Calculated properties

HISS gives W4SnS10 (Cm, #8) a theoretical minimum direct band gap of 0.224 eV.
rVV10 gives a 2D slab of MnRuSe2 (P-4m2, #115) (2-layer slab) a mean nearest-neighbour distance of 2.468 Å, a z_max − z_min of the atomic positions of 8.854 Å and a mean interlayer distance of 5.716 Å.